DFT results

crystal & space group & system & lab value & method & remark & result \\
\hline
tetragonal plumbous oxide & - & - & c = 5.02 Å (red, tetragonal, X-ray diffraction) & r²SCAN+rVV10 & doubtful: the pseudopotential, basis or grid may have caused an error & lattice constant c 4.989 angstrom \\
AlInTe2 & I4/mcm, No. 140 & - & - & DFT (r2SCAN) & - & E_f -0.5 eV per atom \\
MgCdSSe & P4/mmm & - & - & PET-MAD-S 1.6 (machine-learned potential) & - & E_f -1.1 eV per atom \\
Cu4RhNb & F-43m, No. 216 & - & - & r²SCAN-L & doubtful: the average over energy may be far from the value at the Fermi level itself, and can even change the other way & D(E) averaged from about 0.2 eV below to about 0.2 eV above EF 0.314 states/eV per atom \\
RhMnHf2 & P4/mmm, No. 123 & -1.6% uniaxial strain parallel to [110] & - & DFT (r2SCAN) & - & computed bandgap 0.0 eV \\
CdBaO2 & P3_121, No. 152 & - & - & DFT (r2SCAN) & without LO-TO splitting & ω_max(Γ) 551 cm⁻¹ \\
scandium sesquioxide (Sc2O3) & Pbcn, No. 60 & - & Sc2O3 (Ia-3): band gap 6.0 eV (approximate) & DD-r²SCANH & - & computed Eg (direct) 6.331 eV \\
CaSiPAs & I2_12_12_1, No. 24 & - & - & CAM-B3LYP & - & computed Eg (direct) 4.843 eV \\
CSn3 & P3m1, No. 156 & - & - & DFT (r2SCAN) & without LO-TO splitting & ω_max(Γ) 591 cm⁻¹ \\
KIrSe2 & P-3m1 & - & - & hybrid DFT (HSE06) & - & computed Eg (direct) 2.211 eV \\
AuGe & P6_3/mmc, No. 194 & - & - & MACE-MPA-0 (machine-learned potential) & - & volume per atom 20 A^3/atom \\
calcium titanium trioxide (CaTiO3) & R-3, No. 148 & constrained to the CaZrO3 lattice & unstrained CaTiO3 (orthorhombic perovskite, Pnma): smallest direct gap 3.5 eV (Gamma-Gamma, approximate) & hybrid DFT (HSE06) & - & computed Eg (direct) 5.106 eV \\
InAl3AsSb3 & R3m & - & - & DFT (r2SCAN) & - & computed bandgap 0.9 eV \\
HfTa3CN3 & Pm-3m & - & - & DFT (r2SCAN) & - & volume per atom 11 A^3/atom \\
SrBaK2I6 & R3, No. 146 & under biaxial strain of -1.5% in the (0001) plane, other dimensions fixed & - & WC & - & computed Eg (direct) 4.110 eV \\
Sn2PbSi & P-6m2 & -3% uniaxial strain along [0001] & - & HSEsol & without LO-TO splitting & ω_max(Γ) 440 cm⁻¹ \\
BaP3 & C2/m, No. 12 & under biaxial strain of +1% in the (100) plane & - & PET-OMat-S (machine-learned potential) & - & volume per atom 26 A^3/atom \\
Rb2SCl4IBr & I4mm & - & - & evGW@r²SCAN & - & computed bandgap 3.6 eV \\
NiGeO3 & R-3, No. 148 & - & - & DFT-PBEsol & without LO-TO splitting & ω_max(Γ) 648 cm⁻¹ \\
Sn2As2Te5 & Cm, No. 8 & - & - & DFT-PBEsol & doubtful & D(E) averaged from about 0.2 eV below to about 0.2 eV above EF 0.206 states/eV per atom \\
Cd5S4Se & Cm & +4.5% uniaxial strain along [010] & - & M08-HX & - & computed bandgap 3.9 eV \\
AuAg2RbS2 & C2/m, No. 12 & under biaxial strain of +0.8% in the (010) plane & - & DD-RSH-CAM+SOC & - & computed bandgap 3.3 eV \\
ZrAgSe2 & P-3m1, No. 164 & - & - & hybrid DFT (HSE06) & - & bulk elastic modulus 74 GPa \\
AlMoNb2 & P4_2/mmc, No. 131 & constrained to the V2MoAl lattice & - & DFT-PBEsol & - & D(E) averaged from about 0.2 eV below to about 0.2 eV above EF 0.971 states/eV per atom \\
NiSn2 & Fm-3m & - & - & SevenNet-0 (machine-learned potential) & - & volume per atom 21 A^3/atom \\
MgV2S5O & Cm & - & - & DFT-PBEsol & - & me* 2.03 mₑ \\
silver tetrachloroaurate (AgAuCl4) & C2/c, No. 15 & under biaxial strain of +2% in the (001) plane & - & rVV10 & - & lowest optical phonon frequency at Γ (imaginary shown as negative) 27.41 cm⁻¹ \\
SrBe2P2 & P-3m1 & - & - & DFT-PBEsol & doubtful & direction-averaged optical dielectric constant 10.16; orientation-averaged phonon thermal conductivity at 300 K 16.75 W/(m·K); phonon thermal conductivity κph in the plane normal to c at 300 K 19.83 W/(m·K); lattice thermal conductivity κL along c at 300 K 10.59 W/(m·K); κl,avg (300 K, no isotope scattering) 16.84 W/(m·K); static refractive index n(0) averaged over directions 3.188 \\
TiNbVN3 & Cm & - & - & hybrid DFT (HSE06) & - & D(E) averaged from about 0.2 eV below to about 0.2 eV above EF 0.463 states/eV per atom \\
tetradymite-type Bi2Te2Se & - & +3% uniaxial strain parallel to [1-100] & - & GFN1-xTB (tight binding) & - & energy relative to the unstrained structure 2.803 meV/atom; uniaxial stress σ (positive in tension) 1.084 GPa \\
Mo5NbTa2 & C2/m, No. 12 & - & - & DFT-PBEsol & - & intrinsic resistivity at 300 K 5 micro-ohm cm \\
Ti3HfC2N2 & I4/mmm, No. 139 & - & - & rev-vdW-DF2 & - & volume per atom 10 A^3/atom \\